Computed values

HSE06 predicts that near-interface Ti_Ga in an a-Al2O3/a-InGaZnO4 stack (interface 2, depth 0.5 Å into a-InGaZnO4, 5 oxygen neighbors) (remark: one site in one model; this method missed its lab check) has an isotropic Ti-47 hyperfine coupling of the atom with the most spin (charge state 0) of 24.0 MHz.